DFT results

NaAsF4 (R-3m); PBE; energy of formation: -2.19 eV/atom